DFT results

Mg3PtSi2Y3 (P-62m), (10-10) facet, 18.6 Å thick film by DFT (PBEsol) -> surface energy 1.41 J/m2
RhRuZr4 (P4/mmm), (110) facet, 4.6 Å thick film by HSE06 hybrid DFT (remark: doubtful: it includes the strain energy of another functional's geometry) -> surface energy 1.78 J/m2
Sb2ScY (Pmmn), (010) facet, 12.0 Å thick film by DFT (PBEsol) -> surface energy 0.62 J/m2
CuPt2 (Cmcm), (001) facet, 7.7 Å thick film by MEAM (force field) -> surface energy 2.09 J/m2
CaYAgAl (F-43m), (110) surface, 7.7 Å film by HSE06 hybrid DFT (remark: doubtful: it includes the strain energy of another functional's geometry) -> surface energy 0.93 J/m2
Ag8Cu (C2/m), (100) surface, 8.7 Å film by DFT (PBEsol) -> surface energy 1.18 J/m2
MoRuV (P4/nmm), (110) facet, 8.5 Å thick film by MACE-MPA-0 (machine-learned potential) -> surface energy 2.35 J/m2
AlMoNiTa (F-43m), (110) facet, 8.7 Å thick film by MACE-MPA-0 (machine-learned potential) -> surface energy 1.86 J/m2
C2Hf2Ti (C2/m), (001) facet, 17.6 Å thick film by HSE06 hybrid DFT (remark: doubtful: it includes the strain energy of another functional's geometry) -> surface energy 2.20 J/m2
AuSn (P4/mmm), (110) facet, 4.9 Å thick film by r2SCAN meta-GGA -> surface energy 0.39 J/m2
GaSiSr (P-6m2), (11-20) facet, 10.4 Å thick film by DFT (PBEsol) -> surface energy 0.93 J/m2
KO3Tc (P21/m), (001) facet, 19.6 Å thick film by DFT (PBEsol) -> surface energy 0.13 J/m2
Ga2Si2O7 (P21/c), (010) surface, 4.7 Å film by r2SCAN meta-GGA -> surface energy 1.08 J/m2
BiInSn3 (P21/m), (010) facet, 6.0 Å thick film by PBEsol+D3(BJ) (remark: doubtful: it includes the strain energy of another functional's geometry) -> surface energy 0.79 J/m2
Fe3CoPt4 (P4/mmm), (110) surface, 9.5 Å film by PET-OMat-S (machine-learned potential) -> surface energy 2.18 J/m2
AgAs2 (P21/c), (001) facet, 7.7 Å thick film by rev-vdW-DF2 (remark: doubtful: it includes the strain energy of another functional's geometry) -> surface energy 0.87 J/m2
Ag2Pd5 (C2/c), (001) facet, 10.7 Å thick film by r2SCAN-L (remark: doubtful: it includes the strain energy of another functional's geometry) -> surface energy 1.48 J/m2
BaPd2Ag4 (I4/mmm), (100) surface, 7.0 Å film by DFT (PBEsol) -> surface energy 0.93 J/m2
Al5W2 (P4/mbm), (100) facet, 18.2 Å thick film by DFT (PBEsol) -> surface energy 2.26 J/m2
IrV11 (Immm), (001) facet, 12.5 Å thick film by vdW-DF-C09 (remark: doubtful: it includes the strain energy of another functional's geometry) -> surface energy 3.32 J/m2
N2VY (P63/mmc), (11-20) facet, 4.6 Å thick film by optPBE-vdW (remark: doubtful: it includes the strain energy of another functional's geometry) -> surface energy 1.98 J/m2
Ni8Cu3 (C2/m), (100) surface, 3.8 Å film by EAM (force field) -> surface energy 3.29 J/m2
Co3Ge2 (R-3m), (10-11) facet, 12.5 Å thick film by r2SCAN meta-GGA (remark: doubtful) -> surface energy 1.39 J/m2
BiKO2 (C2/c), (100) facet, 12.8 Å thick film by r2SCAN meta-GGA -> surface energy 0.51 J/m2
MgZn3SSe3 (P3m1), (11-20) surface, 4.0 Å film by PET-MAD-S 1.6 (machine-learned potential) -> surface energy 0.37 J/m2
AuLa2 (Pnma), (001) facet, 9.4 Å thick film by HSE06 hybrid DFT (remark: doubtful: it includes the strain energy of another functional's geometry) -> surface energy 0.82 J/m2
ordered AlP0.5Sb0.5 (I-42d), (110) facet, 6.2 Å thick film by r2SCAN meta-GGA -> surface energy 0.84 J/m2
AgGa2LaRh (P4/nmm), (100) facet, 6.5 Å thick film by HSE06 hybrid DFT (remark: doubtful: it includes the strain energy of another functional's geometry) -> surface energy 1.17 J/m2
AlMn2O6 (P-31m), (10-10) facet, 4.1 Å thick film by r2SCAN meta-GGA -> surface energy 2.41 J/m2
Ti2ZnZr3 (P4/mmm), (110) facet, 8.6 Å thick film by DFT-LDA (remark: doubtful: it includes the strain energy of another functional's geometry) -> surface energy 1.72 J/m2
RuSiTi (Pnma), (010) facet, 3.9 Å thick film by r2SCAN meta-GGA -> surface energy 2.21 J/m2
Ag2KSbSe4 (I-42m), (100) facet, 17.5 Å thick film by DFT (PBEsol) (remark: doubtful: the cells may differ in a second way, such as a distortion that only some of them made, so their differences needn't come from the stated change) -> surface energy 0.15 J/m2